{"compound": "ilmenite-type ZnSiO3", "space_group": "#148", "method": "HSE06", "theoretical largest gap near EF [eV]": 5.955, "theoretical occupied-unoccupied gap [eV]": 5.955}